Crystal	Space group	Method	Mean distance from the Sc site to its first shell of neighbours [Å]
Sc4N3F3	No. 5	DFT (PBEsol)	2.149